Calculated properties

α-Al2O3 (0001) (hydroxylated, bridging OH: 15.3 nm⁻²), Sb atom (in C4H10O2Sb; bonded to 2 O, and to O of the surface) of the adsorbed product of the step O-H* + Sb(OEt)3 → O-Sb(OEt)2* + EtOH, adsorbate coverage of 0.73 per nm²; PBEsol ΔSCF on r²SCAN+rVV10 geometries (remark: not checked against measurements; the product may have lower forms; less sure, as electrons probably drifted into a level that the hole pulls down); core-level Sb 3d5/2 binding-energy shift (relative to Sb bonded to 3 O in gaseous Sb(OEt)3): -1.63 eV